Simulation summary

At the r2SCAN level, an O vacancy near the interface of amorphous SiO2 on amorphous InGaZnO4 (model 2) (4.4 Å into the amorphous InGaZnO4 from interface 2, at a site bonded to 1 Ga + 1 In + 1 Zn) (remark: one site in one model; one charge is only metastable; the glass itself may hold the carrier; the defect moves or rebonds away from this site; not converged with the cell's size; a lower structure may be missing; the same calculation in HSE06 missed its lab check) shows a +2/0 CTL referenced to the VBM of amorphous InGaZnO₄ of 2.20 eV.